{"compound": "Co", "space_group": "Fm-3m, No. 225", "system": "C-H interstitial pair, 108-site cell, pair separation 4.31 Å, no common host neighbours, C with 6 and H with 6 Co neighbours", "method": "r²SCAN", "atomic magnetic moment of carbon [μB]": 0.15, "atomic magnetic moment of hydrogen [μB]": 0.02}